compound  space group  case  method  remark  result
short-circuited VN(111)/HfO₂(001)/VN(111) capacitor with a polar Pca2_1 film and V-terminated electrodes  -  8 cation planes thick, rock-salt VN strained to fit the film, abrupt single-domain model, polarization counted from cubic fluorite  r2SCAN+rVV10  not checked against measurements  normal component of the zero-field polarization for the geometry of the film's central layers, measured from centrosymmetric cubic fluorite 58.6 μC cm⁻²; mid-film electric displacement 59.5 μC cm⁻²; out-of-plane strain ε_zz in the middle of the film (vs. bulk at the same in-plane lattice constants) -0.3 %; mean cation–anion relative polar displacement along the plane normal in the bulk 0.29 Å
CH₃CH(CH₃)NC(CH₃)(O)NC(CH₃)CH₃ on the (0001) surface of cobalt  -  -  r2SCAN+rVV10//rev-vdW-DF2  the same calculation in rev-vdW-DF2 missed its lab check  formation energy relative to CH₄(g), NH₃(g), H₂O(g) and H₂(g) 7.21 eV
bare molybdenum(110)  -  reaction Mo(CO)6 → Mo(CO)5* + CO* at a full inhibitor layer of 2,2,6,6-tetramethyl-3,5-heptanedione (enol) (bound by Hthd → C11H19O2* + ½ H2; 1.3 per nm²), less one molecule per cell,, 1.54 nm² cell, gas at 10 Pa  transition-state theory on r2SCAN+rVV10  not checked against measurements; from a constrained structure, not a true saddle; with estimated vibrations  log10 A (s⁻¹), reaction from the adsorbed state, 250 °C 13.1; decadic logarithm of the rate coefficient in s⁻¹ for reaction out of the adsorbed state at 250 °C 12.3
the aqueous cleavage of the Si-Si bond of Si(AsH2)(SiH3)(OH)-SiH3 (a cluster model of silicon with arsenic) by water  -  3 further explicit waters, in pure water, an alternative to the lowest path found, associative path  r2SCAN-D4/SMD//B3LYP-D4  this method missed its lab check  Δ‡G at 25 °C (greatest increase from the reactants or any preceding local minimum) 105.5 kJ/mol
a Ge dangling bond (backed by two Ge and one Si) near the interface of SiO2 on relaxed Si0.25Ge0.75(001)  -  0.5 Å into the Si0.25Ge0.75 from interface 2, total charge 0, reaction: Ge• + H2 → Ge-H + H  hybrid DFT (HSE06)  one path at one site in one model; the released atom ends up bonded, not free; this method missed its lab check  activation energy of the reverse reaction 1.03 eV
bixbyite In2O3  Ia-3  P on In's site, C2-symmetric In site, charge +2, no free-carrier scattering, 1e20 defects/cm³  PBEsol (partly with r2SCAN force constants) + T-matrix and Boltzmann transport  the same calculation in r2SCAN missed its lab check on dopants that give free carriers; the defect's scattering is probably a little low  phonon thermal conductivity at 200 K 11.2 W/(m·K); phonon thermal conductivity at 400 K 6.42 W/(m·K); phonon thermal conductivity at 600 K 4.74 W/(m·K)
aqueous half-reaction [SeO2(OH)2] + 2 e⁻ ⇌ [SeO3]²⁻ + H2O  -  -  PBE0-D3(BJ)/SMD//B3LYP-D4 with 12 explicit outer waters  the method's mean absolute error on like measurements is 0.19 V; a structure keeps a stray imaginary mode; a species often fell apart among outer waters  standard potential E° vs. SHE 0.74 V
amorphous InGaZnO4 (cooled at 270 K/ps)  -  O atom (bonded to 2 In and 2 Zn; 3.69 Å from the defect) at interstitial H (charge +1; as a hydroxyl; nearest metals Zn at 2.5 Å, Ga at 2.6 Å, In at 2.6 Å, Zn at 2.9 Å and In at 3.1 Å)  HSE06 on r2SCAN geometries  such values missed their lab check; a learned potential made the glass  ¹⁷O quadrupolar coupling constant C_Q 3.45 MHz
near-interface Si dangling bond (Ge, O and Si back bonds) with extra S in HfO₂/SiO₂/Si₀.₇₅Ge₀.₂₅(001) (Si₀.₇₅Ge₀.₂₅ strained to Si)  -  0.6 Å into the Si0.75Ge0.25 from interface 1, the upper (001) face of Si0.75Ge0.25 against SiO2  HISS  one site in one model; the site was built around H, so may be tight; a lower structure may be missing; not checked against measurements  passivation reaction energy (negative if exothermic) exchanging atoms with orthorhombic S8 (Fermi level at mid-gap of Si0.75Ge0.25) -0.86 eV; passivation reaction energy (negative if exothermic) from H2S, releasing H2 (Fermi level at mid-gap of Si0.75Ge0.25) -0.36 eV
Si  -  Nb(Si), charge +1, Nb relaxed off the site, no free-carrier scattering  PBEsol (partly with r2SCAN force constants) + T-matrix and Boltzmann transport  the same calculation in r2SCAN missed its lab check on dopants that give free carriers; from a small supercell, whose images affect the defect strongly  defect concentration for a 10% reduction in lattice thermal conductivity at 300 K 3.2e+18 per cm³; defect concentration for a 50% reduction in lattice thermal conductivity at 300 K 6.2e+19 per cm³
W_5 on clean AlN(101̄0)  -  lowest form found, unreacted with the surface  DFT (PBEsol)  the same calculation in r2SCAN+rVV10 missed its lab check; a larger cell may hold a lower, longer shape  island binding energy per atom with respect to well-separated adatoms (> 0 if bound) 2.49 eV; energy required to detach a single atom from the cluster onto the bare surface as an isolated adatom 3.76 eV; E_form per atom (vs. bulk metal) 2.69 eV; E_b = (E_slab + n E_atom − E_cluster/slab)/n 6.45 eV; ΔE of fission into supported clusters of size 3 and 2 3.12 eV
monoclinic HfO₂  P2₁/c  In(Hf)–V(O) center, on the O site with 3 Hf neighbours at a mean 2.08 Å, net spin 0 μB at charge -1 and 1 μB at charge -2  DFT (r2SCAN)  one charge would lose its carrier to a band; such values missed their lab check  energy released on relaxing charge state -1 from the equilibrium geometry of charge state -2 to its own 0.84 eV; Huang–Rhys factor in charge state -1, starting from the geometry of charge state -2 22; accepting-mode phonon energy ħΩ for charge state -1, along the -1/-2 configuration coordinate 30 meV; accepting-mode phonon energy ħΩ for charge state -2, along the -1/-2 configuration coordinate 28 meV
hydroxyl-covered monoclinic ZrO₂(1̄11) with a bridging OH density of 4.5 × 10¹⁴ cm⁻²  -  C atom (in C2F3O2; bonded to 3 F and C) of the adsorbed product of the step OH* + CF3COOH → O2CCF3* + H2O, coverage 0.75 per nm²  PBEsol ΔSCF on r2SCAN+rVV10 geometries  its lab check passed, but had no case like this; the product may have lower forms  C 1s XPS peak position on a binding-energy scale zeroed at the adsorbate-free surface's vacuum level and calibrated with one measured line 297.08 eV
hexagonal La2O3  P-3m1  F on O's site next to a vacancy of La, in its lowest form at each charge  hybrid DFT (HSE06)  not checked against measurements  E_f(strained) − E_f(unstrained) for q = -2 at E_F = E_VBM, hydrostatic ΔV/V_0 = -1.5% 82 meV; E_f(strained) − E_f(unstrained) for q = -2 at E_F = E_VBM, hydrostatic ΔV/V_0 = +1.5% -108 meV; formation energy at -2% (001) biaxial strain relative to the unstrained crystal, charge state -2, Fermi level at the valence band maximum 12 meV; formation energy at +2% (001) biaxial strain relative to the unstrained crystal, charge state -2, Fermi level at the valence band maximum -402 meV; formation energy at -1% strain under [100] uniaxial stress relative to the unstrained crystal, charge state -2, energetically most favourable orientation, Fermi level at the valence band maximum -74 meV; formation energy at +1% strain under [100] uniaxial stress relative to the unstrained crystal, charge state -2, energetically most favourable orientation, Fermi level at the valence band maximum -62 meV
gas-phase reaction MoCl4 + H2 → MoHCl3 + HCl  -  -  PBE0-D3(BJ)  -  modulus of the imaginary harmonic frequency of the transition structure 458 cm⁻¹; breaking H-H bond length in the transition state 0.992 Å; r‡(Mo···Cl), breaking 2.541 Å; d(Cl-H) of the forming bond in the transition state 1.618 Å; d(Mo-H) of the forming bond in the transition state 1.789 Å
gas-phase reaction GaH(NMe2)2 → GaH(NMe2) + NMe2  -  -  a collision-limit estimate on ωB97M-V//PBE0-D3(BJ)  not checked against measurements  log10 of the upper limit to the high-pressure-limit rate constant (s⁻¹) at 200 °C -14.6; log10 of the upper limit to the high-pressure-limit rate constant (s⁻¹) at 300 °C -8.6; log10 of the upper limit to the high-pressure-limit rate constant (s⁻¹) at 400 °C -4.4
Si–Si bond-breaking reaction in H2O solution between the F⁻ anion and an edge SiHF-Si unit of the H-saturated Si10 cage representing a silicon (100) facet  -  3 further explicit waters, etchant at 1 mol/L, associative path  ωB97M-V/C-PCM//B3LYP-D4  this method missed its lab check; B3LYP-D4 and ωB97M-V disagree, so the saddle may be misplaced  Δ‡G at 25 °C (greatest increase from the reactants or any preceding local minimum) 42.8 kJ/mol; log10 of the per-bond transition state theory rate in s⁻¹ at 25 °C in 1 M etchant 5.3
the aqueous cleavage of the Si-O bond of Si(CH3)(OH)2-OSiH3 (a cluster model of a low-k organosilicate) by HCl  -  3 further explicit waters, etchant at 1 mol/L, its parts already together, associative path  r2SCAN-D4/SMD//B3LYP-D4  this method missed its lab check  Δ‡G at 25 °C (greatest increase from the reactants or any preceding local minimum) 91.9 kJ/mol; log10 of the per-bond transition state theory rate in s⁻¹ at 25 °C with 1 M preformed etchant complex -3.3
B–O bond scission of BO* to B* + O* over Ir(211)  -  -  rev-vdW-DF2  this method missed its lab check; the barrier may be too low, as DFT didn't follow the whole path  forward activation barrier from the adsorbed reactant 1.53 eV
Cu  Fm-3m  F-F pair (F on Cu's site), 108-site supercell, 2.53 Å apart, on lattice sites 3.57 Å apart, sharing 4 host neighbours  PBEsol on rescaled r2SCAN geometries  the same calculation in r2SCAN missed its lab check on indium's pairs in Cu and Ag  binding energy E_b (positive values indicate an attractive interaction) 0.348 eV
HfZrO₄  Pc  Sc(Hf), polar orthorhombic phase, Hf and Zr in alternate (001) planes, charge -1  DFT (r2SCAN)  -  Bader charge of one O atom 3.5 Å from the defect center -1.32 e; Hf Bader charge (mean of 2 atoms, 3.5 Å from defect centre) 2.65 e; Bader charge of one Zr atom 3.7 Å from the defect center 2.66 e
phosphosilicate glass (PSG) with P:Si = 1:8 (Si₃₂P₄O₇₄ model)  -  reaction Si-O + NH3 → Si-NH2 + H-O of one molecule with one Si-O bond, mean over 3 typical bonds  rev-vdW-DF2 on r2SCAN+rVV10 geometries  barely checked against measurements; the glass is a bond-switching model; probably about 0.2 eV too low, to judge by coupled cluster on molecules; at some sites the attacked bond doesn't fully break; at some sites a higher saddle may lie on the way  saddle-point energy (isolated molecule + pristine glass taken as zero) 1.82 eV; activation energy E_a from the lowest-energy pre-reaction state at the bond 1.99 eV
bare ruthenium(0001)  -  reaction C5H9O2* → C5H9O* + O* at a full inhibitor layer of pivalic acid (bound by tBuCOOH → C5H9O2* + ½ H2; 3.8 per nm²), 1.57 nm² cell  transition-state theory on optB88-vdW//r2SCAN+rVV10  r2SCAN+rVV10 missed its lab check on layers' densities and losses  lg(k_forward/s⁻¹) at 250 °C 4.4
gaseous TaF5  -  name: tantalum pentafluoride  ωB97M-V//ωB97X-D3(BJ)  -  F 2p contribution to the orbital from which the electron is removed in vertical ionisation 99 %; RMS radius of the vertically ionized orbital 1.8 Å
gas-phase dissociative ionization e⁻ + GeCl2(SMe2) → GeCl2 + Me2S⁺ + 2 e⁻  -  -  r2SCAN-D4//ωB97X-D3(BJ)  not checked against measurements  E_th (thermochemical, 0 K) 9.27 eV
bare NiAl(110)  -  surface Ni atom (bonded to 6 Al and 4 Ni, and to Cl of the adsorbate; 0.2 Å below the adsorbate-free surface's top heavy atom; one of 2 alike) beside reacted SOCl2 (split into OS (on Al and Ni) and 2 × Cl (on Al and Ni)), coverage 1.08 per nm²  RPBE ΔSCF on r2SCAN+rVV10 geometries  its lab check passed, but had no case like this; other products may be lower  Ni 2p3/2 binding energy (referenced to the Fermi level, calibrated to one measured line) 852.52 eV; Ni 2p3/2 relative binding energy (substrate line set to zero) -0.36 eV
one Cu atom on unsupported monolayer 1H-MoS₂ with a 21.8° tilt boundary of pentagon-heptagon pairs, S-S bonded  -  where it lands, in a periodic sheet of 120 atoms  HSE06+rVV10 on r2SCAN+rVV10 geometries  the cell has a second, opposite boundary  HOMO energy referenced to vacuum at the atom-bearing face -5.80 eV; LUMO energy relative to the vacuum level on the atom's side -5.41 eV
I-doped stepped Rh(211) (one dopant atom on the Rh site 4.5 Å below the surface)  -  -  RPBE on rescaled rev-vdW-DF2 geometries  the same calculation in rev-vdW-DF2 missed its lab check on pure metals  energy to replace one rhodium atom with iodine, referred to gaseous HI less half a molecule of H₂ and to solid rhodium 2.92 eV
GaMe3 adsorbed on amorphous Si2N2O with 1.7 NH2, 3.4 OH and 3.4 NH per nm²  -  coverage 0.85 per nm², intact  r2SCAN+rVV10  one small patch, and a learned potential made the glass; the surface is metastable, as it has a lower form  adsorbate charge state from Bader charge analysis (net charge, electron gain negative) -0.02 e; change in vacuum level on adsorption 0.38 eV
β-Ga₂O₃(010) prehydroxylated to 5.8 terminal and 5.8 bridging OH per nm² and then modified by exchanging 11.6 OH per nm² for Br  -  reaction OH(surface) + HBr(g) → Br(surface) + H2O(g), 1.37 nm² cell  HSE06//r2SCAN+rVV10  not checked against measurements; a rebuilt layer, which a real surface needn't reach  mean ΔE_rxn from zero up to this coverage -0.09 eV; mean energy of reaction for raising the coverage from 8.7 per nm² to this value 0.33 eV
gaseous Sn(OtBu)2  -  -  PBE0-D3(BJ)  -  μ 1.91 D; E_HOMO -6.96 eV; calculated HOMO–LUMO gap 5.10 eV; zero-point energy (ZPE) 657.3 kJ/mol; standard absolute molar entropy, 298 K 514 J/(mol K); strongest infrared absorption peak, harmonic wavenumber 991 cm⁻¹
reaction SiF₃(CH₃) + H₂O → CH₄ + SiF₃(OH) in aqueous solution  -  undissociated molecules at 1 mol/L in pure water, no explicit solvent  ωB97M-V/C-PCM//B3LYP-D4  checked against only a few measurements  change in Gibbs energy on reaction at 25 °C -90.8 kJ/mol